First-principles data

CsLaNF [R3m, no. 160], uniaxial [11-20] strain of -3% by PBE → cell length c 21.64 Å, mass density 5.557 g/cm^3, average nearest-neighbor distance ⟨dNN⟩ 2.653 Å, minimum first-shell distance around La 2.386 Å, longest La bond length in the first coordination shell 2.415 Å, mean transverse strain ε_trans 0.884 %